First-principles data

1. HfZrO₄ (P4̄m2, tetragonal), neutral vacant Hf site, 24 atoms/cell: DFT (PBE) average outward relaxation of the first-neighbor shell around the defect 0.111 Å, largest host-atom relaxation distance 0.205 Å
2. W₃MoTe₈ (Pmm2, orthorhombic), neutral vacant W site (site 1 of 3), 24 atoms/cell: rev-vdW-DF2 average outward relaxation of the first-neighbor shell around the defect -0.077 Å, largest host-atom relaxation distance 0.266 Å
3. Co₂Si (Pnma, orthorhombic), neutral Co-on-Si antisite defect, 24 atoms/cell: DFT (PBE) average outward relaxation of the first-neighbor shell around the defect 0.008 Å, largest host-atom relaxation distance 0.055 Å
4. Ge₃Si (P3m1, trigonal), neutral vacant Si site (site 2 of 2), 32 atoms/cell: DFT (PBEsol) average outward relaxation of the first-neighbor shell around the defect -0.222 Å, largest host-atom relaxation distance 0.561 Å
5. InGa₂PSb₂ (P3m1, trigonal), neutral Ga-on-Sb antisite defect (next to 3 Ga and 1 In), 24 atoms/cell: DFT (PBE) average outward relaxation of the first-neighbor shell around the defect -0.154 Å, largest host-atom relaxation distance 0.252 Å
6. MoSi₄C₅ (P3m1, trigonal), neutral vacant C site (site 5 of 5), 40 atoms/cell: DFT (r2SCAN) average outward relaxation of the first-neighbor shell around the defect -0.150 Å, largest host-atom relaxation distance 0.209 Å
7. SnZnSSe (R3m, rhombohedral), neutral vacant Se site, 28 atoms/cell: rev-vdW-DF2 average outward relaxation of the first-neighbor shell around the defect -0.243 Å, largest host-atom relaxation distance 0.288 Å
8. SnWS₂TeSe (P3m1, trigonal), neutral Te-on-Se antisite defect, 24 atoms/cell: rVV10 average outward relaxation of the first-neighbor shell around the defect 0.207 Å, largest host-atom relaxation distance 0.581 Å
9. Ga₃PAsSb (P3m1, trigonal), neutral vacant As site, 24 atoms/cell: DFT (PBEsol) average outward relaxation of the first-neighbor shell around the defect -0.504 Å, largest host-atom relaxation distance 1.726 Å
10. Ga₄Te₂SeS (P3m1, trigonal), neutral vacant S site, 32 atoms/cell: PBE+D3(BJ) average outward relaxation of the first-neighbor shell around the defect -0.092 Å, largest host-atom relaxation distance 0.102 Å
11. BaNb3O6 (Cm), neutral O vacancy, 30-atom cell: DFT (PBEsol) average outward relaxation of the first-neighbor shell around the defect 0.023 Å, largest host-atom relaxation distance 0.157 Å
12. In2Ga3Sb5 (P1), neutral Ga vacancy (site 2 of 3), 30-atom cell: DFT (r2SCAN) average outward relaxation of the first-neighbor shell around the defect -0.260 Å, largest host-atom relaxation distance 0.601 Å
13. Ta₃Nb₂VN₆ (P3, trigonal), neutral vacant Nb site (3-fold site), 36 atoms/cell: DFT (PBE) average outward relaxation of the first-neighbor shell around the defect 0.030 Å, largest host-atom relaxation distance 0.036 Å
14. rock-salt SnTe (Fm-3m), neutral Te vacancy, 32-atom cell: DFT (PBEsol) average outward relaxation of the first-neighbor shell around the defect -0.166 Å, largest host-atom relaxation distance 0.607 Å
15. phenacite-type Ge₃N₄, neutral vacant N site (site 2 of 2), 28 atoms/cell: DFT (PBE) average outward relaxation of the first-neighbor shell around the defect -0.095 Å, largest host-atom relaxation distance 0.117 Å
16. HfZrCu₂Si₄ (P4mm, tetragonal), neutral vacant Si site (site 3 of 3), 32 atoms/cell: DFT (PBE) average outward relaxation of the first-neighbor shell around the defect 0.030 Å, largest host-atom relaxation distance 0.046 Å
17. TaWMo₂N₄ (P3m1, trigonal), neutral vacant Ta site, 32 atoms/cell: DFT (PBEsol) average outward relaxation of the first-neighbor shell around the defect 0.010 Å, largest host-atom relaxation distance 0.088 Å
18. MgZnO₂ (P3m1, trigonal), neutral Zn-on-Mg antisite defect, 36 atoms/cell: DFT (PBEsol) average outward relaxation of the first-neighbor shell around the defect 0.010 Å, largest host-atom relaxation distance 0.024 Å
19. Li₂TaNbO₆ (R3, rhombohedral), neutral vacant Nb site, 40 atoms/cell: DFT (PBEsol) average outward relaxation of the first-neighbor shell around the defect 0.278 Å, largest host-atom relaxation distance 0.668 Å
20. In₄NP₂As (R3m, rhombohedral), neutral P-on-N antisite defect, 32 atoms/cell: DFT (PBE) average outward relaxation of the first-neighbor shell around the defect 0.232 Å, largest host-atom relaxation distance 0.238 Å
21. Ta₃NbS₈ (Cm, monoclinic), neutral vacant S site (site 4 of 4), 24 atoms/cell: PBE+D3(BJ) average outward relaxation of the first-neighbor shell around the defect 0.174 Å, largest host-atom relaxation distance 0.397 Å
22. SnCSi₆ (R3m, rhombohedral), neutral vacant Si site (next to 3 Si and 1 Sn), 32 atoms/cell: DFT (PBE) average outward relaxation of the first-neighbor shell around the defect -0.296 Å, largest host-atom relaxation distance 0.867 Å
23. TaWN₂ (Pmm2, orthorhombic), neutral vacant Ta site, 32 atoms/cell: DFT (r2SCAN) average outward relaxation of the first-neighbor shell around the defect 0.071 Å, largest host-atom relaxation distance 0.105 Å
24. NaLiTaNbO6 (R3), neutral Nb vacancy, 40-atom cell: DFT (PBEsol) average outward relaxation of the first-neighbor shell around the defect 0.314 Å, largest host-atom relaxation distance 0.549 Å